Calculated properties

K6Si2O7 [P21/c], C on O's site, site 2a at 0 0 0, in the growth that favours it most by r²SCAN with HSE06 band edges => formation energy with Fermi level in mid gap 3.20 eV
Y3CuGeS7 [P6_3], Cu_Y, Δμ at the growth limit of lowest defect ΔHf by r²SCAN with HSE06 band edges => formation energy with Fermi level in mid gap 1.33 eV